Simulation summary

wurtzite GaN (P63mc), S on N's site next to a vacancy of N, charge +1, spin 1/2, about C1 symmetry, nucleus: Ga with 3 N at 1.93 to 1.95 Å, with the most spin by DFT-HSE06 → ⁶⁹Ga quadrupolar coupling constant CQ 38.5 MHz, EFG asymmetry (Vxx − Vyy)/Vzz 0.37, N↑ − N↓ in the atom's Voronoi cell 0.167 electrons, s-orbital spin population in the atom's PAW sphere 0.033 electrons, Np↑ − Np↓ in the atom's PAW sphere 0.054 electrons, atomic d spin population ρd (PAW sphere) 0.006 electrons